Simulation summary

Within r²SCAN+SOC, Ag2 Fe1 La4 [C2/m] (at a pressure of 6 GPa) is found to have an average DOS within approximately ±0.2 eV of the Fermi level of 0.933 states/eV per atom.
ZrSe2 (zirconium diselenide) [P4/nmm] (keeping the PuSe2 lattice) was studied in PBEsol, where its average DOS within approximately ±0.2 eV of the Fermi level equals 0.552 states/eV per atom.
Cr8Pt [I4/mmm] was studied in PBEsol, where its average DOS within approximately ±0.2 eV of the Fermi level equals 1.084 states/eV per atom, its Hill shear modulus equals 93.79 GPa, its polycrystalline Young's modulus (Hill) equals 252.5 GPa, its elastic constant C11 equals 388.2 GPa, its elastic constant C12 equals 219.8 GPa and its elastic constant C13 equals 207.1 GPa.
Ca1 In4 La1 [F-43m] was studied in PBEsol, where its average DOS within approximately ±0.2 eV of the Fermi level equals 0.687 states/eV per atom.
Within TM, Cu2 Ru1 V1 [P4/mmm] is found to have an average DOS within approximately ±0.2 eV of the Fermi level of 0.604 states/eV per atom, a ⟨vF⟩ of 3.185 10⁵ m/s, a spin polarization around the Fermi energy of 8.80 % and a maximum local spin moment of 0.828 μ_B.
Within HSE06, BaAg2ZnSb [Imm2] is found to have an average DOS within approximately ±0.2 eV of the Fermi level of 0.259 states/eV per atom.
Within r²SCAN, Mn2Ni3 [R-3m] (-3.6% biaxial strain in the (10-10) plane, other dimensions held) (remark: doubtful) is found to have an average DOS within approximately ±0.2 eV of the Fermi level of 1.225 states/eV per atom and a maximum local spin moment of 1.176 μ_B.
Within GAM, Ga1 In8 Si1 [P1] is found to have an average DOS within approximately ±0.2 eV of the Fermi level of 0.444 states/eV per atom.
Hf6 Mo1 Si1 [Pm-3] was studied in r²SCAN+rVV10, where its average DOS within approximately ±0.2 eV of the Fermi level equals 1.607 states/eV per atom.
Within PBEsol, Ti4MoCo3 [P4/mmm] is found to have an average DOS within approximately ±0.2 eV of the Fermi level of 0.935 states/eV per atom.
Within LDA, Co2 Mn1 Zn3 [Cmmm] (+1% biaxial strain parallel to (001)) is found to have an average DOS within approximately ±0.2 eV of the Fermi level of 0.932 states/eV per atom, a spin polarization around the Fermi energy of -56.45 % and a maximum local spin moment of 2.999 μ_B.
In2 S3 Sb2 Te3 [P2/m] was studied in optB88-vdW (remark: doubtful), where its average DOS within approximately ±0.2 eV of the Fermi level equals 0.262 states/eV per atom.
Within r²SCAN, Ag1 Pd2 Sn1 [P4/mmm] (remark: doubtful: it relaxed to a cell whose proportions differ from the given one's by over 8%) is found to have an average DOS within approximately ±0.2 eV of the Fermi level of 0.492 states/eV per atom, a ⟨vF⟩ of 5.680 10⁵ m/s, a Hill shear modulus of 25.92 GPa, a polycrystalline Young's modulus (Hill) of 73.13 GPa, an elastic constant C11 of 194.9 GPa and an elastic constant C12 of 76.29 GPa.
Within HSE06, As2 Cu1 Ir1 La2 O2 [P-4m2] (-1.5% biaxial strain parallel to (001)) is found to have an average DOS within approximately ±0.2 eV of the Fermi level of 0.296 states/eV per atom.
Within GAM, Ga2 In1 La1 Pd1 [Imm2] (+3% biaxial strain parallel to (100)) is found to have an average DOS within approximately ±0.2 eV of the Fermi level of 0.591 states/eV per atom.
As4 Ga5 P1 [R-3m] was studied in r²SCAN (remark: doubtful), where its average DOS within approximately ±0.2 eV of the Fermi level equals 0.511 states/eV per atom.